Within optB88-vdW//rev-vdW-DF2, the reaction Rh(CH2CHCHCH2)(Cp)* → Rh(cyclo[CCHCHCHCH])(CH2CHCHCH2)* + H* on Rh(211) precovered with 7.3 CO per nm² (A = 1.78 nm²) (remark: the same calculation in rev-vdW-DF2 missed its lab check on clean surfaces' barriers; it binds differently on the clean surface) is found to have a transition-state destabilisation relative to the clean surface, both energies referenced to the gas (positive = less stable) of 1.40 eV.
the reaction Ru(Me-amd)2(CO)2* → Ru(Me-amd)(CO)2* + Me-amd* on Ru(0001) precovered with 7.5 O per nm² (1.59 nm² cell, Me-amd: N,N'-dimethylacetamidinate) was studied in r²SCAN+rVV10//rev-vdW-DF2 (remark: the same calculation in rev-vdW-DF2 missed its lab check on clean surfaces' barriers; the barrier may be far too high, as the path may not begin at the reactant's lowest pose; the clean surface was searched harder than the layer; it binds differently on the clean surface), where its transition-state destabilisation relative to the clean surface, both energies referenced to the gas (positive = less stable) equals 2.69 eV.
Within r²SCAN+rVV10//rev-vdW-DF2, the reaction Ir(MeCp)(cod)* → Ir(cyclo[C(CH2)CHCHCHCH])(cod)* + H* on Ir(111) precovered with 3.7 NH per nm² (1.61 nm² cell, cod: 1,5-cyclooctadiene) (remark: the same calculation in rev-vdW-DF2 missed its lab check on clean surfaces' barriers; the layer has a lower arrangement that the search missed; the search may have missed a lower arrangement of the layer; it binds differently on the clean surface) is found to have a transition-state destabilisation relative to the clean surface, both energies referenced to the gas (positive = less stable) of 0.86 eV.
Within r²SCAN+rVV10//rev-vdW-DF2, the reaction MoCp(CO)2(NO)* → Mo(CO)2(NO)* + (Cp)* on Mo(321) precovered with 10.8 H per nm² (1.67 nm² cell) (remark: the same calculation in rev-vdW-DF2 missed its lab check on clean surfaces' barriers; the barrier may be far too high, as the path may not begin at the reactant's lowest pose; only an estimate, as no saddle converged; the clean surface's value is doubtful) is found to have a transition-state destabilisation relative to the clean surface, both energies referenced to the gas (positive = less stable) of 3.14 eV.
Within optB88-vdW//rev-vdW-DF2, the SiH2CH3–H bond-breaking step SiH3CH3* → SiH2CH3* + H* on Si-terminated t-MoSi2(112) with 4.0 PF3 nm⁻² preadsorbed (A = 1.24 nm²) (remark: the same calculation in rev-vdW-DF2 missed its lab check on clean surfaces' barriers; the layer has a lower arrangement that the search missed; the surface itself rearranges; counts from the reactant's rearranged layer; the top may be too high, as its layer is in a higher form than the reactant's; the search may have missed a lower arrangement of the layer; only an estimate, as no saddle converged; it binds differently on the clean surface) is found to have a transition-state destabilisation relative to the clean surface, both energies referenced to the gas (positive = less stable) of 0.38 eV.
TiI4* + H* → TiI3* + HI* at the Al-terminated (110) facet of Al3Ti with 17.1 H per nm² already preadsorbed (A = 1.4 nm²) was studied in r²SCAN+rVV10//rev-vdW-DF2 (remark: the same calculation in rev-vdW-DF2 missed its lab check on clean surfaces' barriers; the surface itself rearranges; the layer rearranges into a higher form than its reference, and a lower one may exist; close to its periodic image, so may depend on the cell's size; the search may have missed a lower arrangement of the layer; the clean surface's value is doubtful), where its transition-state destabilisation relative to the clean surface, both energies referenced to the gas (positive = less stable) equals 1.10 eV.
Within rev-vdW-DF2, the reaction AlH(CH3)2* → AlH(CH3)* + CH3* on Al-terminated θ-CuAl2(001) precovered with 2.2 dmap per nm² (1.83 nm² cell, dmap: 1-dimethylamino-2-propoxide) (remark: this method missed its lab check on clean surfaces' barriers; the surface itself rearranges; the layer rearranges into a higher form than its reference, and a lower one may exist; it binds differently on the clean surface; the clean surface's cell may differ in width) is found to have a transition-state destabilisation relative to the clean surface, both energies referenced to the gas (positive = less stable) of 0.84 eV.